Calculated properties

According to rev-vdW-DF2, MoOCl3* → MoOCl2* + Cl* on the Mo/N-terminated β-Mo2N(001) surface (remark: it probably has a faster way to split) has a molybdenum-chlorine distance in the activated complex (bond being broken) of 3.16 Å, a modulus of the imaginary harmonic frequency of the transition structure on a rigid slab of 107 cm^-1, a net adsorbate charge at the transition state from Bader analysis of -1.50 e and a ΔE_ZPE‡ for the forward reaction of -0.02 eV. According to rev-vdW-DF2, the elementary step MoOCl4* + B* ⟶ MoOCl3* + BCl* on B-precovered Mo(110) at 23.2 B per nm² (1.12 nm² cell) (remark: the barrier may be too high, as the path starts above the reactants' lowest state; DFT didn't follow the whole path) has a molybdenum-chlorine distance in the activated complex (bond being broken) of 2.29 Å, a length of the forming Cl-B bond in the transition state of 3.32 Å, a modulus of the imaginary harmonic frequency of the transition structure on a rigid slab of 14 cm^-1, a net adsorbate charge at the transition state from Bader analysis of -1.21 e and a ΔE_ZPE‡ for the forward reaction of 0.00 eV.